At the B2GP-PLYP-D3(BJ)//ωB97X-D3(BJ) level, the gas-phase ion-pair formation e⁻ + Mg(EtCp)(OH) → Mg(OH)⁺ + EtCp⁻ + e⁻ (remark: not checked against measurements) shows a 0 K thermochemical threshold energy of 9.18 eV.
At the CCSD(T)//ωB97X-D3(BJ) level, the TeH⁻ + NiPr2 channel of dissociative attachment to TeH(NiPr2) in the gas phase (remark: not checked against measurements) shows a 0 K thermochemical threshold energy of -0.37 eV.